tetragonal ZnTi2Zr3 in P4/mmm; BEEF-vdW (remark: without LO-TO splitting); top zone-centre optical mode: 220 cm⁻¹